Simulation summary

With DFT-PBEsol, we obtain for NaCsF2 (R-3m, #166) (remark: doubtful) a mh* (harmonic average over directions) of 2.165 m₀.

Calculations on SnMg2GeO6 (Cm, #8) with DFT-PBEsol (remark: doubtful: this method may have relaxed the cell to another structure than the given one) yield a mh* (harmonic average over directions) of 1.077 m₀.

Calculations on GaAlAg2Te4 (I-4, #82) with DFT (r2SCAN) yield a mh* (harmonic average over directions) of 0.246 m₀, a Hill-averaged shear modulus GH of 17.91 GPa, a VRH Young's modulus of 47.65 GPa, an energy of mixing ΔE_mix (reference states: AgGaTe2 and AgAlTe2, both in space group I-42d) of 1.014 meV/atom, a Poisson's ratio (Hill) of 0.331 and an isotropic aggregate VP of 3.564 km s⁻¹.

With PBE+D3, we obtain for a nanosheet of Janus SnSSe (P3m1, #156) (1 layer) a mh* (harmonic average over directions) of 0.355 m₀.

With DFT (r2SCAN), we obtain for Ga2InScY2N6 (Cm, #8) a mh* (harmonic average over directions) of 0.624 m₀.

With r2SCAN+D4, we obtain for a nanosheet of H4MgCdO4 (C2/m, #12) (2 layers) a mh* (harmonic average over directions) of 1.121 m₀.

Calculations on AlScGa4In2O12 (P1, #1) with DFT-PBE (remark: doubtful) yield a mh* (harmonic average over directions) of 0.817 m₀.

Calculations on Ga2InAl3Se4S2 (Cm, #8) with PBE+D3(BJ) yield a mh* (harmonic average over directions) of 0.373 m₀ and an energy of mixing ΔE_mix (reference states: In2GaSe2S and Al2GaSe2S, both in space group Cm) of -3.682 meV/atom.

Calculations on Al2In2SbPAs2 (Pm, #6) with LAK yield a mh* (harmonic average over directions) of 0.360 m₀.

With r2SCAN+D3(BJ), we obtain for a sheet of Sb3GaSeS3Te2 (Cm) (1 layer) a mh* (harmonic average over directions) of 0.746 m₀.

Calculations on tetragonal strontium titanium trioxide with DFT-PBEsol (remark: doubtful) yield a mh* (harmonic average over directions) of 1.498 m₀.

With optB88-vdW, we obtain for WMoSe2Te2 (Pm) a mh* (harmonic average over directions) of 1.196 m₀.

Calculations on K2AlInTe4 (I-42m) with PBEsol+D3(BJ) yield a mh* (harmonic average over directions) of 0.552 m₀, a Hill-averaged shear modulus GH of 17.45 GPa, a VRH Young's modulus of 42.82 GPa, a frequency of the highest optical mode at Γ in the computed cell of 302.4 cm-1, an energy of mixing ΔE_mix (reference states: KInTe2 and KAlTe2, both in space group I4/mcm) of 3.667 meV/atom and a Poisson's ratio (Hill) of 0.227.

Calculations on GaIn4BP3As3 (Cm, #8) with DFT (LDA) (remark: doubtful: the gap is so narrow that the bands may be inverted) yield a mh* (harmonic average over directions) of 0.054 m₀.

With DFT-PBEsol, we obtain for Ga2In3P3As2 (Imm2, #44) (remark: doubtful: the gap is so narrow that the bands may be inverted) a mh* (harmonic average over directions) of 0.070 m₀.

Calculations on PbSn2GeSi4O16 (Cm, #8) with rSCAN yield a mh* (harmonic average over directions) of 1.570 m₀.